Computed values

Crystal & Space group & System & Theory & Remark & Result \\
\hline
LaY2Au2 & P4/mbm & - & r²SCAN & - & principal component of the electric field gradient at the lanthanum site 11.1 ×10²¹ V/m²; absolute value of eQV_zz/h at the lanthanum nucleus 55.4 MHz; highest zero-field quadrupole resonance frequency of the La nuclei 11.9 MHz \\
Al2Y2La & P4/mbm & - & r²SCAN & - & principal component of the electric field gradient at the lanthanum site 24.1 ×10²¹ V/m²; asymmetry parameter η of the La EFG tensor 0.00; absolute value of eQV_zz/h at the lanthanum nucleus 120 MHz; highest zero-field quadrupole resonance frequency of the La nuclei 25.8 MHz; principal component of the electric field gradient at the yttrium site 6.47 ×10²¹ V/m²; asymmetry parameter η of the Y EFG tensor 0.76 \\
SrPdGaSi2 & I-4m2 & - & r²SCAN & - & second-order elastic constant C44 37.9 GPa \\
AlMn6Ge & P4/mmm & - & r²SCAN & - & distance to the convex hull 0.0 meV atom⁻¹; crystallographic density Dx 6.81 g/cm^3 \\
AlPt6Ni2 & C2/m & - & r2SCAN+SOC & - & magnetocrystalline anisotropy constant 0.80 MJ/m³; magnetocrystalline energy 0.32 meV per magnetic atom; μ₀H_K 8.3 T; hardness parameter κ 4.14; upper bound on (BH)_max 12 kJ/m³ \\
CrV5Ge2 & P-4m2 & - & r2SCAN+SOC & - & magnetocrystalline anisotropy constant -0.039 MJ/m³; magnetocrystalline energy -0.013 meV per magnetic atom \\
ordered Na0.5Li1.5Si3 & Pnma & conduction-band electrons & r2SCAN+SOC & The undoped crystal's own electrons and holes change the coefficient by 10 μV/K or more up to 10¹⁸ per cm³ at 300 K, up to 10¹⁹ at 600 K and up to 10²⁰ at 900 K, and the second set's often at heavier doping and lower temperature too. Those values, of which some even have their sign reversed, hang on the gap, and on giving electrons and holes the same relaxation time. r2SCAN usually makes a gap too narrow. HSE06 gives these bands a gap of 0.47 eV & 900 K Seebeck coefficient when doped to 1e+18 carriers per cubic centimeter 3 μV/K; 900 K Seebeck coefficient when doped to 1e+19 carriers per cubic centimeter -41 μV/K \\
PtPdLa2Ge4 & Amm2 & - & r²SCAN & - & principal component of the electric field gradient at the platinum site -5.16 ×10²¹ V/m²; asymmetry parameter η of the Pt EFG tensor 0.41 \\
CaNiIrSi2 & I-4m2 & - & r²SCAN & - & asymmetry parameter η of the Si EFG tensor 0.19 \\
FeCoY2O6 & C2/m & - & r2SCAN+U & - & per-atom electron population of the occupied Y(4d) states 1.2; band center ε_4d − E_VBM of occupied Y states -3.40 eV; per-atom electron population of the occupied Co(3d) states 7.1; band center ε_3d − E_VBM of occupied Co states -2.48 eV; per-atom electron population of the occupied Fe(3d) states 5.6; band center ε_3d − E_VBM of occupied Fe states -5.84 eV \\
ZrPd14Au & P4/mmm & 197Au Mössbauer spectrum & r²SCAN & - & Au quadrupole splitting 0.27 mm/s; principal component of the electric field gradient at the gold site 2.53 ×10²¹ V/m²; asymmetry parameter η of the Au EFG tensor 0.00 \\
ReHg2F6 & P-31m & - & r2SCAN+rVV10 & - & principal component of the electric field gradient at the mercury site 10.3 ×10²¹ V/m²; asymmetry parameter η of the Hg EFG tensor 0.01; absolute value of eQV_zz/h at the mercury nucleus 96.8 MHz; highest zero-field quadrupole resonance frequency of the Hg nuclei 48.4 MHz \\